{"formula": "Ca₂GeB₂O₇", "sg": "P4̄2₁m, tetragonal", "xc": "r2SCAN meta-GGA", "O 2p orbital occupancy per atom": 5.1, "VBM-referenced center of mass of the occupied O 2p partial DOS [eV]": -2.56}
{"formula": "V₂CSe", "sg": "P6₃/mmc, hexagonal", "xc": "r2SCAN meta-GGA", "V 3d orbital occupancy per atom": 3.9, "occupied V 3d band centre relative to EF [eV]": -2.90, "C 2p orbital occupancy per atom": 3.4, "occupied C 2p band centre relative to EF [eV]": -4.47, "Se 4p orbital occupancy per atom": 4.5, "occupied Se 4p band centre relative to EF [eV]": -4.89}
{"formula": "lithium cerium protactinium sulfide LiCe₃Pa₃S₈", "sg": "R3̄m, rhombohedral", "xc": "r2SCAN meta-GGA", "Ce 5d orbital occupancy per atom": 2.1, "Ce 4f orbital occupancy per atom": 1.2, "occupied Ce 4f band centre relative to EF [eV]": -0.51, "Pa 6d orbital occupancy per atom": 2.7, "Pa 5f orbital occupancy per atom": 1.8, "occupied Pa 5f band centre relative to EF [eV]": -1.28}
{"formula": "intermetallic Ni₅Ga₂Sn", "sg": "I4/mmm, tetragonal", "xc": "r2SCAN meta-GGA", "Sn 5s orbital occupancy per atom": 1.4, "occupied Sn 5s band centre relative to EF [eV]": -8.63, "Sn 5p orbital occupancy per atom": 2.9, "occupied Sn 5p band centre relative to EF [eV]": -4.50}
{"formula": "strontium actinium scandium oxide SrAcScO₄", "sg": "I4mm, tetragonal", "xc": "r2SCAN meta-GGA", "O 2p orbital occupancy per atom": 5.0, "VBM-referenced center of mass of the occupied O 2p partial DOS [eV]": -1.42}
{"formula": "intermetallic Y₂Ir₄Ga₃Sn", "sg": "P4̄m2, tetragonal", "xc": "r2SCAN meta-GGA", "Y 4d orbital occupancy per atom": 1.8, "occupied Y 4d band centre relative to EF [eV]": -2.87, "Ir 5d orbital occupancy per atom": 8.1, "occupied Ir 5d band centre relative to EF [eV]": -2.72, "Ga 4s orbital occupancy per atom": 1.1, "occupied Ga 4s band centre relative to EF [eV]": -7.27}
{"formula": "intermetallic La₅ZnPb₃", "sg": "P6₃/mcm, hexagonal", "xc": "r2SCAN meta-GGA", "Pb 6s orbital occupancy per atom": 1.5, "occupied Pb 6s band centre relative to EF [eV]": -8.25, "Pb 6p orbital occupancy per atom": 2.9, "occupied Pb 6p band centre relative to EF [eV]": -1.45}
{"formula": "YNiSi2", "sg": "R-3m", "xc": "r2SCAN meta-GGA", "Y 4d orbital occupancy per atom": 2.3, "occupied Y 4d band centre relative to EF [eV]": -2.71, "Ni 3d orbital occupancy per atom": 8.9, "occupied Ni 3d band centre relative to EF [eV]": -2.91, "Si 3p orbital occupancy per atom": 3.0, "occupied Si 3p band centre relative to EF [eV]": -4.15}